C14H10N2 (P21/c), at 1 GPa | r2SCAN+D3(BJ) | calculated minimum direct band gap 2.716 eV
orthorhombic SrZrO$_{3}$ (No. 62), +3% biaxial strain in the (100) plane, other dimensions held | DFT (PBEsol) | calculated minimum direct band gap 3.529 eV
21H-SiC, +3% biaxial strain in the (0001) plane | DFT (PBEsol) | calculated minimum direct band gap 2.556 eV [experiment: unstrained SiC (3C, F-43m): smallest direct gap = 5.8 eV (X5v-X1c critical point transition, assigned with band calculation, reflectivity)]
bismuthinite (Bi$_{2}$S$_{3}$) (No. 62), -1% uniaxial strain along [001] | HSE06+D3(BJ) | calculated minimum direct band gap 2.016 eV [experiment: Bi2S3 (Pnma): smallest direct gap = 1.7 eV (electrodeposited film)]
LaCdPS (No. 166), +5.4% shear strain between [0001] and [1-100] | HSE06 hybrid DFT | calculated minimum direct band gap 1.256 eV
BaSr$_{2}$ZnTe$_{4}$ (No. 10) | HSE06 hybrid DFT | calculated minimum direct band gap 1.221 eV | harmonic average of the effective mass of holes over crystal directions 0.330 m0
C$_{12}$H$_{12}$Te$_{4}$ (No. 12), at 4.5 GPa | DFT-LDA | calculated minimum direct band gap 0.365 eV
InAlS2 (I-42d) | DFT (PBEsol) | calculated minimum direct band gap 1.666 eV
CaBi$_{2}$S$_{4}$ (No. 166) | DFT-LDA | calculated minimum direct band gap 0.827 eV
NaLi$_{2}$AcP$_{2}$ (No. 164), -1.6% uniaxial strain along [0001] | HSE12 | calculated minimum direct band gap 2.119 eV | median ħω of optical transitions 5.054 eV
CsAg$_{2}$Br$_{3}$ (No. 63) | rSCAN | calculated minimum direct band gap 2.631 eV
InGa$_{3}$BP$_{5}$ (No. 160), -2.25% biaxial strain in the (11-20) plane, other dimensions held | evGW0@r2SCAN | calculated minimum direct band gap 0.941 eV
BeAg2SiTe3S (P1) | HSE06 hybrid DFT | calculated minimum direct band gap 2.076 eV | harmonic average of the effective mass of holes over crystal directions 0.282 m0
Mo$_{3}$S$_{4}$Se$_{2}$ (No. 8), at 6 GPa | GW (G0W0 from HSE06) | calculated minimum direct band gap 1.486 eV
AgZnGaSe3 (Cm), +1.5% uniaxial strain along [010] | r2SCAN meta-GGA | calculated minimum direct band gap 0.575 eV
Ba$_{3}$PbO$_{4}$ (No. 65) | HSE06 hybrid DFT | calculated minimum direct band gap 3.320 eV | harmonic average of the effective mass of holes over crystal directions 0.692 m0